HSE06 on r²SCAN geometries predicts that an O atom (bonded to 4 In; to 3 In without the defect; 3.73 Å from the defect) at an O vacancy holding one H (charge +1; as H on metal; the missing O was bonded to 3 In; nearest metals In at 1.9 Å, In at 2.2 Å, In at 2.8 Å, In at 3.3 Å and In at 3.6 Å) in amorphous In-Ga-Zn oxide (In:Ga:Zn = 10:1:1) (remark: such values missed their lab check; a learned potential made the glass) has a C_Q (e²qQ/h) of ¹⁷O of -2.77 MHz.

HSE06 on r²SCAN geometries predicts that an O atom (bonded to 1 In and 2 Ga; 3.06 Å from the defect) at an O vacancy (charge +2; the missing O was bonded to 1 Ga and 2 Zn; nearest metals Zn at 2.3 Å, Ga at 2.3 Å, Ga at 3.0 Å, Zn at 3.2 Å and Ga at 3.8 Å) in InGaZnO4 in a low-density amorphous state at 5.53 g/cm³ (remark: such values missed their lab check; a learned potential made the glass; includes a lasting rearrangement of the glass) has a C_Q (e²qQ/h) of ¹⁷O of 5.52 MHz.

HSE06 on r²SCAN geometries gives an O atom (bonded to 2 In, 1 Ga and 1 Zn; 3.45 Å from the defect) at interstitial H (charge +1; as a hydroxyl; nearest metals Zn at 2.5 Å, Zn at 2.5 Å, In at 2.5 Å, Ga at 2.8 Å and Ga at 2.8 Å) in amorphous In-Ga-Zn oxide (In:Ga:Zn = 4:2:3) (remark: such values missed their lab check; a learned potential made the glass; the sign means little, as η is near 1) a C_Q (e²qQ/h) of ¹⁷O of -2.38 MHz.

LAK on r²SCAN geometries gives an O atom (bonded to 2 Ga and 1 Zn; 2.68 Å from the defect) at an O vacancy (charge 0; the missing O was bonded to 1 In and 2 Ga; nearest metals Ga at 1.4 Å, In at 1.7 Å, Ga at 2.9 Å, Zn at 3.3 Å and Ga at 3.4 Å) in a-In–Ga–Zn–O with cation ratio In:Ga:Zn = 1:2:1 (remark: such values missed their lab check; a learned potential made the glass) a C_Q (e²qQ/h) of ¹⁷O of 4.25 MHz.

LAK on r²SCAN geometries gives an O atom (bonded to 2 In and 1 Ga at 1.88 to 2.14 Å) in amorphous oxide of In and Ga in the atomic ratio 2:1 (undefected host, quenched structure no. 2) (remark: such values missed their lab check; a learned potential made the glass) a C_Q (e²qQ/h) of ¹⁷O of 5.56 MHz.

LAK on r²SCAN geometries predicts that an O atom (bonded to 2 In and 2 Zn at 1.97 to 2.28 Å) (the lower in coupling of 2 such) in amorphous oxide of In and Zn in the atomic ratio 1:1 (undefected host, quenched structure no. 1) (remark: such values missed their lab check; a learned potential made the glass) has a C_Q (e²qQ/h) of ¹⁷O of -1.46 MHz.

HSE06 on r²SCAN geometries gives an O atom (bonded to 3 In and 1 Zn at 2.06 to 2.17 Å) in amorphous oxide of In and Zn in the atomic ratio 2:1 (undefected host, quenched structure no. 1) (remark: such values missed their lab check; a learned potential made the glass) a C_Q (e²qQ/h) of ¹⁷O of 1.01 MHz.

LAK on r²SCAN geometries predicts that an O atom (bonded to 4 In at 2.11 to 2.27 Å) in a-In–Ga–Zn–O with cation ratio In:Ga:Zn = 2:1:1 (undefected host, quenched structure no. 2) (remark: such values missed their lab check; a learned potential made the glass) has a C_Q (e²qQ/h) of ¹⁷O of -2.30 MHz.

r²SCAN with semicore states predicts that an O atom (bonded to 2 In and 1 Ga at 1.87 to 2.36 Å) in a-In–Ga–Zn–O with cation ratio In:Ga:Zn = 3:1:2 (undefected host, quenched structure no. 3) (remark: such values missed their lab check; a learned potential made the glass; the sign means little, as η is near 1) has a C_Q (e²qQ/h) of ¹⁷O of 1.93 MHz.

r²SCAN gives an O atom (bonded to 3 Ga at 1.86 to 1.91 Å) (the lower in coupling of 2 such) in amorphous Ga2O3 (undefected host, quenched structure no. 2) (remark: such values missed their lab check; a learned potential made the glass) a C_Q (e²qQ/h) of ¹⁷O of 3.98 MHz and a ηQ of 0.45.

HSE06 on r²SCAN geometries predicts that an O atom (bonded to 4 In; 3.97 Å from the defect) at interstitial H (charge -1; as a hydroxyl; nearest metals In at 2.5 Å, Zn at 2.7 Å, In at 2.7 Å, In at 2.8 Å and In at 3.1 Å) in a-In–Ga–Zn–O with cation ratio In:Ga:Zn = 3:1:1 (remark: such values missed their lab check; a learned potential made the glass; it may ionize in a larger cell; metals trap two of the electrons, and in HSE06 such forms are almost never as stable as charge +1; includes a lasting rearrangement of the glass) has a C_Q (e²qQ/h) of ¹⁷O of 3.60 MHz.

LAK on r²SCAN geometries gives an O atom (bonded to 1 In and 3 Zn; to 4 Zn without the defect; 3.00 Å from the defect) at interstitial H (charge -1; as a hydroxyl; nearest metals Zn at 2.4 Å, Zn at 2.5 Å, Zn at 2.5 Å, Zn at 2.6 Å and Zn at 2.7 Å) in amorphous oxide of In and Zn in the atomic ratio 1:5 (remark: such values missed their lab check; a learned potential made the glass; metals trap two of the electrons, and in HSE06 such forms are almost never as stable as charge +1; includes a lasting rearrangement of the glass) a C_Q (e²qQ/h) of ¹⁷O of -1.06 MHz.

LAK on r²SCAN geometries gives an O atom (bonded to 1 Ga and 3 Zn; 3.89 Å from the defect) at an O vacancy holding two H (charge 0; as two H on metals; the missing O was bonded to 1 In, 1 Ga and 1 Zn; nearest metals Ga at 2.2 Å, Zn at 2.2 Å, In at 2.3 Å, Zn at 3.3 Å and Zn at 3.5 Å) in a-In–Ga–Zn–O with cation ratio In:Ga:Zn = 1:3:6 (remark: such values missed their lab check; a learned potential made the glass) a C_Q (e²qQ/h) of ¹⁷O of -2.42 MHz.

HSE06 on r²SCAN geometries gives an O atom (bonded to 2 In and 1 Ga; to 2 In and 2 Ga without the defect; 3.30 Å from the defect) at an O vacancy holding one H (charge +1; as H on metal; the missing O was bonded to 2 In and 1 Ga; nearest metals In at 2.0 Å, In at 2.2 Å, Ga at 2.9 Å, In at 3.3 Å and In at 3.9 Å) in a-In–Ga–Zn–O with cation ratio In:Ga:Zn = 4:1:1 (remark: such values missed their lab check; a learned potential made the glass; includes a lasting rearrangement of the glass) a C_Q (e²qQ/h) of ¹⁷O of 5.12 MHz.

HSE06 on r²SCAN geometries gives an O atom (bonded to 3 In and 1 Zn; 3.33 Å from the defect) at interstitial H (charge +1; as a hydroxyl; nearest metals In at 2.4 Å, Zn at 2.5 Å, In at 2.6 Å, Zn at 2.9 Å and In at 3.2 Å) in amorphous oxide of In and Zn in the atomic ratio 5:1 (remark: such values missed their lab check; a learned potential made the glass) a C_Q (e²qQ/h) of ¹⁷O of -3.14 MHz.

LAK on r²SCAN geometries gives an O atom (bonded to 1 In, 1 Ga and 2 Zn; 2.87 Å from the defect) at interstitial H (charge -1; as H on metal; nearest metals Zn at 1.6 Å, In at 2.0 Å, Zn at 3.0 Å, Ga at 3.1 Å and Zn at 3.2 Å) in a-In–Ga–Zn–O with cation ratio In:Ga:Zn = 5:1:6 (remark: such values missed their lab check; a learned potential made the glass; usually not the lowest form at this charge) a C_Q (e²qQ/h) of ¹⁷O of 2.70 MHz.